Within transition-state theory on HSE06-D3(BJ)//r²SCAN+rVV10, the reaction SiH3(g) + H* → SiH4(g) (abstraction by a radical) at a surface C atom on 4H-SiC(000-1) covered by adsorbed hydrogen (cell area 0.98 nm²) (remark: r2SCAN+rVV10 missed its lab check on barriers) is found to have a log10(r/s⁻¹) per free site from the gas at 1 Torr and 1100 °C of 3.6, a log10(r/s⁻¹) per free site from the gas at 1 Torr and 1350 °C of 3.9 and a log10(r/s⁻¹) per free site from the gas at 1 Torr and 1600 °C of 4.1. The reaction SiHCl3(g) → SiHCl2* + Cl* (dissociative adsorption) at the two atoms of the upper terrace's last dimer (bare Si and bare Si) on 2×1-reconstructed Si(001) with rebonded SB steps, otherwise H-terminated (4.73 nm² supercell) was studied in transition-state theory on HSE06-D3(BJ)//r²SCAN+rVV10 (remark: r2SCAN+rVV10 missed its lab check on barriers; a bare dimer is flat rather than buckled in some state), where its log10(rate/s⁻¹) per free site from the gas at 1 Torr, 400 °C equals 2.5, its log10(rate/s⁻¹) per free site from the gas at 1 Torr, 600 °C equals 2.3, its log10(rate/s⁻¹) per free site from the gas at 1 Torr, 800 °C equals 2.2, its log10(rate/s⁻¹) per free site from the gas at 1 Torr, 1000 °C equals 2.1, its log10 of the rate coefficient in s⁻¹ for crossing the barrier out of the adsorbed state at 400 °C equals 9.8 and its log10 of the rate coefficient in s⁻¹ for crossing the barrier out of the adsorbed state at 600 °C equals 10.2. Within transition-state theory on HSE06-D3(BJ)//r²SCAN+rVV10 with a CCSD(T) cluster correction, the etch step (*O)2Si(OH)2 + H2O(g) → (*O)Si(OH)3 + *OH (H2O breaking the Si-O back bond, with a neighbouring group of the surface as the proton's relay; once the site has reacted with 1 H2O) on a-SiO2 surface with OH coverage of 4.1 nm⁻² (initial coordination shell of the reacting Si: 4 O at 1.61, 1.63, 1.63 and 1.63 Å, scissile bond 1.63 Å, supercell area 1.45 nm²) (remark: r2SCAN+rVV10 missed its lab check on barriers; one patch of a glass that a learned potential made; one site of one small amorphous model; the surface is metastable, as it has a lower form) is found to have a log10(r/s⁻¹) for barrier crossing per vacant site from the gas at 1 Torr and 25 °C of -22.4, a log10(r/s⁻¹) for barrier crossing per vacant site from the gas at 1 Torr and 250 °C of -12.4, a log10(r/s⁻¹) for barrier crossing per vacant site from the gas at 1 Torr and 600 °C of -7.0, a common logarithm of the rate coefficient in s⁻¹ for crossing the barrier from the adsorbed state at 25 °C of -22.2, a common logarithm of the rate coefficient in s⁻¹ for crossing the barrier from the adsorbed state at 250 °C of -7.8 and a common logarithm of the rate coefficient in s⁻¹ for crossing the barrier from the adsorbed state at 600 °C of -0.2. The reaction AsH3(g) → AsH2* + H* (dissociative adsorption; AsH2 goes to the Ga atom and H to the P atom) at two bonded surface atoms (bare Ga and bare P) on clean In0.5Ga0.5P(110) (1.36 nm² cell) was studied in transition-state theory on rev-vdW-DF2//r²SCAN+rVV10 (remark: r2SCAN+rVV10 missed its lab check on barriers; one random arrangement of the alloy), where its log10(rate/s⁻¹) per free site from the gas at 1 Torr, 400 °C equals -1.0, its log10(rate/s⁻¹) per free site from the gas at 1 Torr, 550 °C equals -0.3, its log10(rate/s⁻¹) per free site from the gas at 1 Torr, 700 °C equals 0.2, its log10 of the rate coefficient in s⁻¹ for crossing the barrier out of the adsorbed state at 400 °C equals 5.6, its log10 of the rate coefficient in s⁻¹ for crossing the barrier out of the adsorbed state at 550 °C equals 6.9 and its log10 of the rate coefficient in s⁻¹ for crossing the barrier out of the adsorbed state at 700 °C equals 7.8. The reaction AsH3(g) → AsH2* + H* (dissociative adsorption; AsH2 goes to the Si atom and H to the Ge atom) at the two atoms of one dimer (bare Ge and bare Si) on clean Ge(001)-2×1 (2.56 nm² cell) was studied in transition-state theory on RPBE//r²SCAN+rVV10 (remark: r2SCAN+rVV10 missed its lab check on barriers), where its log10(rate/s⁻¹) per free site from the gas at 1 Torr, 300 °C equals -1.0, its log10(rate/s⁻¹) per free site from the gas at 1 Torr, 400 °C equals -0.5, its log10(rate/s⁻¹) per free site from the gas at 1 Torr, 500 °C equals -0.1, its log10 of the rate coefficient in s⁻¹ for crossing the barrier out of the adsorbed state at 300 °C equals 7.6, its log10 of the rate coefficient in s⁻¹ for crossing the barrier out of the adsorbed state at 400 °C equals 8.3 and its log10 of the rate coefficient in s⁻¹ for crossing the barrier out of the adsorbed state at 500 °C equals 8.9. The etch step (*N)2SiF2 + HF(g) → (*N)SiF3 + *NH (HF breaking the Si-N back bond, with a neighbouring group of the surface as the proton's relay; once the site has reacted with 1 HF) on a-Si3N4 surface model with 4.3 NH2 sites and 4.3 NH sites per nm² (site: Si, initial bonds: F 1.59 Å, F 1.61 Å, N 1.73 Å, N 1.75 Å, bond broken: 1.73 Å, cell area: 1.16 nm²) was studied in transition-state theory on r²SCAN+rVV10 (remark: this method missed its lab check on barriers; its edge-sharing tetrahedra may be unusually reactive; one patch of a glass that a learned potential made; one site of one small amorphous model; the surface is metastable, as it has a lower form), where its log10(r/s⁻¹) for barrier crossing per vacant site from the gas at 1 Torr and 250 °C equals -9.3, its log10(r/s⁻¹) for barrier crossing per vacant site from the gas at 1 Torr and 600 °C equals -4.8, its common logarithm of the rate coefficient in s⁻¹ for crossing the barrier from the adsorbed state at 25 °C equals -18.2, its common logarithm of the rate coefficient in s⁻¹ for crossing the barrier from the adsorbed state at 250 °C equals -5.3 and its common logarithm of the rate coefficient in s⁻¹ for crossing the barrier from the adsorbed state at 600 °C equals 1.5.